Simulation summary

cubic Cs2AgSbBr6, neutral Va_Br defect, Br-rich
functional: r2SCAN+rVV10
defect formation enthalpy ΔHf: 2.31 eV